DFT results

Crystal & Symmetry & System & Theory & Remark & Result \\
\hline
SiCl3CH3 on the silicon-terminated IrSi(011) surface, Miller index referred to axes b < a < c & - & - & rev-vdW-DF2 & this method missed its lab check on binding energies & harmonic free energy of adsorption at 10 Pa and 200 °C 0.72 eV; harmonic free energy of adsorption at 10 Pa and 300 °C 0.96 eV; harmonic free energy of adsorption at 10 Pa and 400 °C 1.19 eV \\
*CH2CN → *CHCN + *H over Co(0001) & - & - & harmonic transition-state theory on optB88-vdW//rev-vdW-DF2 & the same calculation in rev-vdW-DF2 missed its lab check on barriers & base-10 logarithm of the forward reaction rate constant in s⁻¹ at 200 °C 4.6; base-10 logarithm of the forward reaction rate constant in s⁻¹ at 300 °C 6.1; base-10 logarithm of the forward reaction rate constant in s⁻¹ at 400 °C 7.1; common logarithm of the rate constant of the back reaction in s⁻¹ per site, at 300 °C and unit coverages 7.1 \\
polar orthorhombic (Pca21) Hf0.5Zr0.5O2 with In on 18.8% of the cation sites and compensating vacancies on 4.69% of the O sites & - & stress-free, one quasi-random Hf13Zr13In6O61 cell & HSE06 & not checked against measurements; the polar phase is strongly distorted; a more distorted form of the stress-free polar phase is lower & bulk modulus K (VRH) 200 GPa; Hill average of the shear modulus, μH 81 GPa \\
SiC & P6_3mc, hexagonal & B_C at a single Shockley stacking fault (1SSF) of type (4,2) on (0001), 6H stacking, Zhdanov indices ordered towards the Si face, total charge -1 e & r2SCAN & - & Q_Bader(B), site nearest the fault plane -2.93 e; nearest-neighbor distance of B on the site nearest the fault plane 1.908 Å; QTAIM charge of B at a site remote from the fault -2.93 e; nearest-neighbor distance of B far from the fault 1.908 Å \\
zinc blende BN & - & antimony substitutional on boron, q = +2, defect density 1×10²⁰ cm⁻³, without phonon-carrier scattering & PBEsol (partly with r2SCAN force constants) + T-matrix and Boltzmann transport & the same calculation in r2SCAN missed its lab check on dopants that give free carriers; the defect's scattering is probably a little low; from a small supercell, whose images affect the defect strongly & decrease in the lattice contribution to the thermal conductivity at 300 K 65 %; excess thermal resistivity at 300 K 2.1 m K/kW \\
CO2 adsorbate on a bare m-HfO2(-111) slab & - & adsorbed without dissociation, 0.76/nm² & r2SCAN+rVV10 & - & binding energy to the surface (negative if bound) -1.44 eV \\
Y-doped m-Hf0.5Zr0.5O2 (P21/c), 12.5 cat% Y, with 3.12% compensating O vacancies & - & stress-free, Hf14Zr14Y4O62 SQS supercell, one configuration & PBEsol & - & average clamped static dielectric constant 19.0; minimum principal static dielectric constant (clamped, constant strain) 16.4; intermediate principal static dielectric constant at constant strain 19.4; largest eigenvalue of the static dielectric tensor at fixed strain 21.2 \\
adsorbed F atom on IrAl(110) with mixed Al–Ir termination & - & - & r2SCAN+rVV10//rev-vdW-DF2 & the same calculation in rev-vdW-DF2 missed its lab check & ΔE_ads (negative for stable adsorption) -4.27 eV; formation energy ΔEf with respect to gaseous HF and H2 -0.60 eV \\
the gas-phase dissociation ScCl2(NEtMe)⁻ → ScCl(NEtMe)⁻ (rearranged) + Cl & - & - & ωB97M-V//ωB97X-D3(BJ) & not checked against measurements & energy of dissociation at 0 K 5.61 eV \\
periodic bulk crystal of ScF3 & Pm-3m & etch reaction ScF3(s) + HNMe2(g) → ScF2(NMe2)(g) + HF(g) & r2SCAN+rVV10 & - & overall reaction energy, normalized per atom removed 4.98 eV \\
MoSi2 & I4/mmm, tetragonal & C11b-type, [101] tensile loading, transverse and shear stresses relaxed & r2SCAN & this method missed its lab check; in r2SCAN an instability sets in before the peak & tensile σ_ideal (first true-stress peak) 37.5 GPa; ideal strength normalized by Young's modulus 0.075 \\
In-Ga-O in the amorphous phase (In:Ga at. ratio 1:1) & - & O atom (neighbours In at 2.02 Å (which has 4 O), In at 2.06 Å (5 O), In at 2.16 Å (6 O)), pristine structure from quench run 1, 1 eV line broadening, absolute energy scale set by the measured peak of ZnO & r2SCAN with half a core hole & not checked against measurements; a learned potential made the glass & O K-edge σ_abs at peak 1 of 3 1.14 Mb; σ_abs at O K-edge peak 2 of 3 0.85 Mb; oxygen K-edge X-ray absorption cross section at peak 3 of 3 0.82 Mb \\